Q: What does r²SCAN+U+rVV10 shifted to the HSE06 gap give for Cs2NaWCl6 in Fm-3m?
A: The direct absorption onset at α = 10 μm⁻¹ is 5.46 eV, the direct absorption coefficient at 589 nm is 0.00 per μm and the ideal PCE at 0.5 μm absorber thickness (direct transitions only) is 0.1 %.

Task: estimate the r²SCAN+U result for Cs3MoF7 in P4/mbm.
Answer: electron effective mass m* 23.00 m₀

Task: estimate the r2SCAN result for Zr2TiZnN in P4/mmm.
Answer: CIELAB lightness L* 76, a* coordinate in CIELAB color space 2, b* (CIELAB color) -3 and chroma C* 4

Task: estimate the r2SCAN result for Hf2NbNi in P4/mmm.
Answer: imaginary dielectric function ε_2 (interband only) at 3 eV 15 and imaginary dielectric function ε_2 (interband only) at 5 eV 12

Q: What does r2SCAN give for TbAgAs2 in Pnma?
A: The imaginary dielectric function ε_2 (interband only) at 3 eV is 13 and the imaginary dielectric function ε_2 (interband only) at 5 eV is 9.0.

Q: What does r2SCAN give for AuGeAs2 in I-42d?
A: The formation energy is 0.03 eV/atom.

Q: What does r2SCAN give for La3Pt7Au2 in R-3m?
A: The CIELAB lightness L* is 80, the a* coordinate in CIELAB color space is 0.00, the b* (CIELAB color) is 4 and the chroma C* is 4.

Task: estimate the r²SCAN+rVV10 result for the 121Sb Mössbauer spectrum of Cs5Sb2Br2 in Cmce.
Answer: isomer shift (IS) at the Sb site relative to InSb -0.08 mm/s, quadrupole coupling eQV_zz at the Sb site 16.02 mm/s, principal component of the electric field gradient at the antimony site -36.5 ×10²¹ V/m² and quadrupole asymmetry parameter for antimony 0.49

Task: estimate the r²SCAN+U result for Ca2Mn2Si4O11(OH)4·2H2O in C2.
Answer: formation energy -2.28 eV/atom

Task: estimate the r2SCAN result for Ca3YAu4 in Im-3m.
Answer: unscreened Drude plasma energy 6.22 eV, ħω of the lowest plasmon 11.01 eV, plasmonic figure of merit −ε′/ε″ at 633 nm 0.99, solar-weighted absorptance of an optically thick sample 32 %, luminous transmittance of a 10 nm thick film 60 % and ⟨ε_2^inter⟩ (800–2500 nm) 7.6

Q: What does r2SCAN give for CsUNpO6 in Imma?
A: The magnetic moment per atom is 0.00 Bohr magnetons per atom.

Task: estimate the r2SCAN result for quadruple perovskite ErCu3Fe4O12.
Answer: T_N (without 4f moments) 611 K, mean-field ordering temperature excluding 4f moments 848 K, θ_CW without 4f moments -888 K, energy width of the spin-wave spectrum 101 meV and largest spin-wave velocity 31 km s⁻¹